DFT results

| crystal | case | functional | remark | result |
|---|---|---|---|---|
| SiHCl₃ adsorbed on Si-terminated CoSi₂(111) precovered with 5.4 Co per nm² | in-plane cell area 1.12 nm² | r2SCAN+rVV10//rev-vdW-DF2 | the same calculation in rev-vdW-DF2 missed its lab check on clean surfaces; may include the slab's own magnetism; it may split as it lands; it binds differently on the clean surface | change in adsorption energy from the clean surface (positive if weaker) -0.55 eV |
| In-Ga-O in the amorphous phase (In:Ga at. ratio 2:1) | O atom (neighbours Ga at 1.84 Å (which has 4 O), In at 2.14 Å (5 O), In at 2.15 Å (6 O)), no defects, quench #6, broadening = 1 eV, energy calibrated to expt. ZnO peak | r2SCAN with a full core hole | such values missed their lab check; a learned potential made the glass | onset of the O K-edge absorption (where the cross-section reaches 0.25 Mb) 531.77 eV; centroid of the O K-edge absorption (over 528 to 548 eV) 538.50 eV; peak energy of the O K-edge absorption (1st of 4 peaks) 533.4 eV; peak energy of the O K-edge absorption (2nd of 4 peaks) 536.8 eV; peak energy of the O K-edge absorption (3rd of 4 peaks) 540.9 eV; peak energy of the O K-edge absorption (4th of 4 peaks) 544.4 eV |
| surface reaction CH₂C_ads → CH₂_ads + C_ads at the Al/Ru-terminated (110) surface of RuAl | - | r2SCAN+rVV10//rev-vdW-DF2 | not checked against measurements; the slab's lower magnetic state isn't used | reaction energy (each species adsorbed separately) 0.03 eV |
| RhCl₃* → RhCl₂* + Cl* on Rh(111) precovered with 9.9 CO/nm² | in-plane cell area 1.01 nm² | RPBE//rev-vdW-DF2 | the clean surface's value is doubtful; the top lies below the separated reactants or products | energy of the transition state less that on the clean surface, both relative to the gas 4.00 eV |
| Q³ α-cristobalite SiO₂(101) surface (4.9 SiOH nm⁻²) | band of the bend of OH bonded to Si (2 modes per cell) at the reacting site before the step O-HfI3* + NH3 → O-HfI2(NH2)* + HI (earlier: HfI4 binds at O-H and loses I as HI), in-plane cell area of 1.6 nm² | GGA-PBEsol | not checked against measurements; rough, from few k-points | infrared intensity (per cell, summed over both in-plane directions) 220 km/mol |
| m-HfO₂(010) between Mo(110) electrodes | Hf atom (bonded to 6 O at 1.99 to 2.63 Å; bonded to the added O; 2.5 Å into the monoclinic HfO2(010) from the electrode's outer plane) at interstitial O (1.5 Å outside the electrode's outer plane) in a stack | LAK ΔSCF on r2SCAN geometries | atoms' shifts narrowly missed their lab check; one small model of the interface; a final state screened by an electron from the metal, up to 1 eV under the poorly screened one; the oxide's binding energies are probably too high | difference of the Hf 4f binding energy from that of gaseous HfF4 (the solid's counted from the Fermi level, and the gas's from the vacuum level) -8.67 eV |
| amorphous In-Ga-Zn oxide (In:Ga:Zn = 2:3:1) | O atom (bonded to 1 In and 2 Ga; 3.30 Å from the defect) at interstitial H (charge -1; as H on metal; nearest metals Ga at 1.5 Å, Ga at 2.4 Å, Ga at 2.8 Å, Ga at 3.1 Å and Ga at 3.3 Å) | HSE06 on r2SCAN geometries | such values missed their lab check; a learned potential made the glass; usually not the lowest form at this charge; includes a lasting rearrangement of the glass | quadrupole coupling C_Q of ¹⁷O -5.31 MHz |
| free-standing 1T-SnSe₂ monolayer with Sb at the Se site | - | r2SCAN+rVV10 | the same atoms are lower as another defect; such values missed their lab check | transition level above valence band (+2/+1) -0.54 eV; transition level below conduction band (+2/+1) 1.64 eV; transition level relative to the vacuum level (+2/+1) -6.87 eV |
| inward diffusion of N at the Al-terminated Al3Ti(110) surface | the most weakly bound atom of an adsorbed layer of 10.0 N atoms/nm² (7 per cell), with the others left on the surface, from its most stable site on the surface to that up to 2.15 Å deep | RPBE on rescaled rev-vdW-DF2 geometries | not checked against measurements; the layer reconstructs the surface, and other reconstructions may be lower; metastable, as a structure with a displaced host atom lies over 1 eV lower; the highest saddle may be that of a move along the surface; the saddle leads to a state with a displaced host atom; not the effective barrier, as the route passes a lower minimum that would trap the atom | energy of the saddle point relative to the starting site (without zero-point energy) 0.20 eV |
| breaking of the Mo-O bond in a cluster model of MoO₃, MoO₂(OH)-OMoO₂OH, on reaction with F⁻ in the aqueous phase | 2 additional explicit water molecules, 1 M etchant, pathway in which the metal first binds the incoming group | ωB97M-V/SMD//B3LYP-D4 | this method missed its lab check; the metal has fewer neighbors than in many solids, so may react far more easily than its film; the metal may hold too few waters; ωB97M-V's barriers on metals are below measured ones; forms with a further bridge, which can be much lower, were left out | Gibbs energy barrier at 25 °C (largest rise from the reactants or any minimum reached first) 46.0 kJ/mol; log10 of the Eyring rate per bond in s⁻¹ (25 °C, 1 mol/L of etchant) 4.7 |
| Si–Si bond oxidation in SiF₃-SiH₂F (Si cluster model) by aqueous HO₂⁻ | extra explicit H2O: 3, etchant: 1 mol/L, reaction type: multistep oxidation | PBE0-D3(BJ)/SMD//B3LYP-D4 | this method missed its lab check | Gibbs energy barrier at 25 °C (largest rise from the reactants or any minimum reached first) 43.7 kJ/mol; log10 of the Eyring rate per bond in s⁻¹ (25 °C, 1 mol/L of etchant) 5.1 |
| Si₃H₈(ads) → SiH₃SiHSiH₃(ads) + H(ads) on Si-terminated Mo₅Si₃(110) | - | r2SCAN+rVV10//rev-vdW-DF2 | the same calculation in rev-vdW-DF2 missed its lab check; it probably has a faster way to split; a reactant or product has no intact minimum | energy of the transition state relative to the gas-phase reactant -1.19 eV |